Task: estimate the DFT (PBEsol) result for the (110) surface of Co3GaAl2 (space group P4/mmm) (4.0 Å film).
Answer: work function 4.76 eV

Q: What does r2SCAN meta-GGA give for neutral V_Te (site 2 of 4) in monoclinic RbSc5Te8 (space group C2/m) (cell size N_atoms = 28)?
A: The average outward displacement of the defect's nearest neighbors is 0.151 Å and the max. displacement of host atoms is 0.198 Å.

Q: What does DFT (PBEsol) give for the tetragonal PtSn4(100) surface (space group P4/nbm) (film 9.7 angstroms in thickness)?
A: The mean density of states in a window of roughly ±0.2 eV centred on EF is 0.454 states/eV per atom.

Task: estimate the HISS result for hexagonal Zr5Pt3 (space group P63/mcm).
Answer: mean density of states in a window of roughly ±0.4 eV centred on EF 0.557 states/eV per atom